DFT results

Ir2CaBaN2 [P-4m2]
functional: PET-MAD-S 1.6 (machine-learned potential)
enthalpy of formation: -0.69 eV atom⁻¹

Al3Cu6MoTa2 [Cmmm]
functional: HSE06
enthalpy of formation: -0.08 eV atom⁻¹

SnCs2Cl4I2 [I4/mmm]
functional: LDA
enthalpy of formation: -1.74 eV atom⁻¹

CdHgZn3Se5 [R3m]
functional: PET-OMAD-S (machine-learned potential)
enthalpy of formation: -0.53 eV atom⁻¹

Mg2RbCsAs2 [P4mm]
functional: vdW-DF3-opt1
enthalpy of formation: -0.74 eV atom⁻¹

Sn2PtBaSi [I4mm]
functional: mBEEF
enthalpy of formation: -0.67 eV atom⁻¹

Ga4PAs3 [Pmm2]
functional: r2SCAN+D3(BJ)
enthalpy of formation: -0.46 eV atom⁻¹

GeAs2S4 [R-3m]
functional: optB86b-vdW
remark: doubtful: it includes the strain energy of another functional's geometry
enthalpy of formation: -0.27 eV atom⁻¹

Mg2Cu3Sb [P-3m1]
functional: r2SCAN+SOC
enthalpy of formation: 0.02 eV atom⁻¹

AgCuPbGeS3Se [P1]
functional: WC
remark: doubtful: it includes the strain energy of another functional's geometry
enthalpy of formation: -0.31 eV atom⁻¹

Zn3MgS4 [P-43m]
functional: PBEsol
enthalpy of formation: -0.95 eV atom⁻¹

SnInSb [F-43m]
functional: r²SCAN
enthalpy of formation: 0.20 eV atom⁻¹

InAlLa6C2 [Fm-3m]
functional: PBEsol
enthalpy of formation: -0.24 eV atom⁻¹

AlB3Sb4 [Cm]
functional: optB86b-vdW
remark: doubtful: it includes the strain energy of another functional's geometry
enthalpy of formation: 0.38 eV atom⁻¹

Al2GaInSb4 [Pmm2]
functional: MS1
enthalpy of formation: -0.18 eV atom⁻¹

SnAgY [F-43m]
functional: PBEsol
enthalpy of formation: -0.62 eV atom⁻¹

CaTl2GeS4 [I-42m]
functional: PET-MAD-S 1.6 (machine-learned potential)
enthalpy of formation: -0.96 eV atom⁻¹

Sr2ZnCdO2S2 [Cm]
functional: SevenNet-0 (machine-learned potential)
enthalpy of formation: -1.75 eV atom⁻¹

RbCsS [P42/mmc]
functional: LDA
remark: doubtful: it includes the strain energy of another functional's geometry
enthalpy of formation: -1.12 eV atom⁻¹

In2RbCsO2 [Cm]
functional: r2SCAN+D3(BJ)
remark: doubtful: it includes the strain energy of another functional's geometry
enthalpy of formation: -1.26 eV atom⁻¹

α-IrV
functional: RPA@r2SCAN
enthalpy of formation: -0.59 eV atom⁻¹

Cd5ZnS5Se [P3m1]
functional: vdW-DF3-opt1
remark: doubtful: it includes the strain energy of another functional's geometry
enthalpy of formation: -0.69 eV atom⁻¹

Zn2CdMg2Te5 [R3m]
functional: LDA
enthalpy of formation: -0.54 eV atom⁻¹

BiSeBr [P21/m]
functional: rVV10
enthalpy of formation: -0.68 eV atom⁻¹